{"formula": "FeGa", "sg": "R-3m", "case": "Cd_Ga center (site 1 of 3), 1 in 13", "xc": "N12", "remark": "doubtful: it includes the strain energy of another functional's geometry", "ΔE_sub [eV]": 2.60}
{"formula": "In2PSb", "sg": "Pm", "case": "Cd substituting for In (site 4 of 6), 1 in 12", "xc": "rev-vdW-DF2", "remark": "doubtful", "ΔE_sub [eV]": 0.41}
{"formula": "Al₆BAs₇", "sg": "R3m", "case": "Be_B center, 1 in 4", "xc": "DFT-r2SCAN", "ΔE_sub [eV]": -1.10}
{"formula": "L10 VIr", "case": "Sb_Ir center, 1 in 16", "xc": "PET-OMat-S (machine-learned potential)", "ΔE_sub [eV]": 1.02}
{"formula": "In₄N₂AsSb", "sg": "Pmm2", "case": "Te_As center, 1 in 4", "xc": "DFT-r2SCAN", "ΔE_sub [eV]": 0.21}
{"formula": "Zr₂TaRh", "sg": "P4/mmm", "case": "Sn_Ta center, 1 in 8", "xc": "rev-vdW-DF2", "remark": "doubtful: it includes the strain energy of another functional's geometry", "ΔE_sub [eV]": -0.63}
{"formula": "Pd7CuAs2", "sg": "I4/mmm", "case": "Pb substituting for As, 1 in 6", "xc": "DFT-r2SCAN", "ΔE_sub [eV]": 0.94}
{"formula": "La₂Sn₂O₇", "sg": "Fd-3m", "case": "Ge_O center (next to 2 Sn), 1 in 28", "xc": "DFT-PBEsol", "ΔE_sub [eV]": 8.41}
{"formula": "Sn₂TiO₄", "sg": "P4₂/mbc", "case": "Ge_Ti center, 1 in 4", "xc": "DFT-PBEsol", "ΔE_sub [eV]": 4.41}
{"formula": "antiferrodistortive SrTiO₃", "case": "Se_Ti center, 1 in 8", "xc": "DFT-r2SCAN", "ΔE_sub [eV]": 9.65}
{"formula": "black ZnP₂", "case": "Pd_P center (site 1 of 4), 1 in 32", "xc": "r2SCAN+rVV10", "ΔE_sub [eV]": 1.68}
{"formula": "Ag2SiTe3", "sg": "Cm", "case": "Hg substituting for Ag, 1 in 12", "xc": "OFR2", "remark": "doubtful: it includes the strain energy of another functional's geometry", "ΔE_sub [eV]": 0.53}
{"formula": "MgZn2S2Te", "sg": "Imm2", "case": "Ca substituting for Mg, 1 in 5", "xc": "DFT-HSE06", "remark": "doubtful: it includes the strain energy of another functional's geometry", "ΔE_sub [eV]": -0.68}
{"formula": "rhombohedral BaTiO₃", "sg": "R3m", "case": "Na_Ti center, 1 in 7", "xc": "DFT-r2SCAN", "ΔE_sub [eV]": 10.33}
{"formula": "Ru2Al3", "sg": "I4/mmm", "case": "Cu substituting for Ru, 1 in 10", "xc": "DFT-PBEsol", "ΔE_sub [eV]": 1.18}
{"formula": "ZnSn₂", "sg": "I4/mcm", "case": "Ga_Zn center, 1 in 8", "xc": "DFT-PBEsol", "ΔE_sub [eV]": 0.03}
{"formula": "Pt₅Se₆Te₄", "sg": "P-1", "case": "P_Se center (site 2 of 3), 1 in 12", "xc": "rVV10", "ΔE_sub [eV]": 0.29}
{"formula": "LaAu₇Zn₅", "sg": "C2", "case": "Pt_Au center (next to 9 Au, 1 La and 4 Zn), 1 in 14", "xc": "r2SCAN+rVV10", "remark": "doubtful: it includes the strain energy of another functional's geometry", "ΔE_sub [eV]": -0.31}
{"formula": "Mg₂ZrIr₃", "sg": "P2/m", "case": "Hf_Zr center, 1 in 8", "xc": "DFT-PBEsol", "ΔE_sub [eV]": -0.24}
{"formula": "LaScC", "sg": "Pmmn", "case": "Ba substituting for La, 1 in 12", "xc": "DFT-r2SCAN", "ΔE_sub [eV]": 0.77}
{"formula": "Ta4C2SbAs", "sg": "P-6m2", "case": "Ge substituting for As, 1 in 4", "xc": "DFT-PBEsol", "ΔE_sub [eV]": 0.51}
{"formula": "TiMo₃Te₈", "sg": "Pmm2", "case": "I_Te center (site 3 of 4), 1 in 16", "xc": "r2SCAN+rVV10", "ΔE_sub [eV]": -0.65}
{"formula": "Co₂PtCu₄Al₃", "sg": "P3m1", "case": "Zn_Cu center (site 4 of 4), 1 in 12", "xc": "r2SCAN+rVV10", "remark": "doubtful: it includes the strain energy of another functional's geometry", "ΔE_sub [eV]": -0.35}
{"formula": "RbPO₃", "sg": "P2₁/c", "case": "Cs_Rb center, 1 in 8", "xc": "DFT (LDA)", "remark": "doubtful: it includes the strain energy of another functional's geometry", "ΔE_sub [eV]": 0.01}